compound, case, theory, remark, result
tetragonal TiSrO3, "Tc_{Ti}, total magnetic moment 2 μB for q = +1 and 3 μB for q = 0", DFT-r2SCAN, "the carrier changes its orbital on the way; depends on the cell's size; may include a distortion of the host itself; from an extrapolated curve; such barriers missed their lab check, and real ones can be far lower", "Eb,p (classical, CC diagram, q = 0 before capture) 0.04 eV"
beta-Ga2O3, "(H_{i}–N_{O}) defect complex, on O bonded to 3 Ga at 1.87 Å on average, magnetization 1 μB per cell at charge +1 and 0 μB per cell at charge 0, not the lowest-energy form at charge +1", HISS, "one charge is never the lowest (negative U); such barriers missed their lab check, and real ones can be far lower", classical barrier for electron capture at charge state +1 (configuration-coordinate diagram) 1.06 eV